DFT results

compound	case	theory	remark	stable charge with the Fermi level at the VBM of bixbyite In2O3 [e]	stable charge with the Fermi level at the CBM of bixbyite In2O3 [e]
near-interfacial (V_O + 2 H) defect in the a-Al2O3/bixbyite In2O3(001) heterostructure	a-Al2O3 side of interface 1, d = 0.1 Å	TASK	one site in one model; shallow levels aren't counted; the passivant doesn't stay bonded at the defect; the defect moves or rebonds away from this site; includes a wider rearrangement of the stack; its depth differs with its charge	4	2